Q: What does HSE03 give for ZrAuCuIn [No. 216]?
A: The V/N is 18.1 Å3/atom.

Q: What does PET-OMAD-S (machine-learned potential) give for HfSi2C3 [Pmm2]?
A: The V/N is 12.0 Å3/atom.